DFT results

crystal  functional  remark  result
elementary step CH₂CCH* + O* → CHCCH* + OH* on Mo(110)  harmonic transition-state theory on RPBE//rev-vdW-DF2  -  log10 of the forward rate constant in s⁻¹ at 200 °C, per site at unit coverages -3.7; log10 of the forward rate constant in s⁻¹ at 300 °C, per site at unit coverages -0.8; log10 of the forward rate constant in s⁻¹ at 400 °C, per site at unit coverages 1.3; log10(k_rev/s⁻¹) at 300 °C, per site at unit coverages 7.3
Si(CH₃)(OC(CH₃)(CHC(CH₃)(O)))* → SiOC(CH₃)(CHC(CH₃)(O))* + CH₃* on Ru(0001)  harmonic transition-state theory on optB88-vdW//rev-vdW-DF2  the same calculation in rev-vdW-DF2 missed its lab check on barriers  decadic logarithm of the forward rate coefficient in s⁻¹ at 200 °C -2.5; decadic logarithm of the forward rate coefficient in s⁻¹ at 300 °C 0.2; decadic logarithm of the forward rate coefficient in s⁻¹ at 400 °C 2.1; log10(k_rev/s⁻¹) at 300 °C, per site at unit coverages 4.2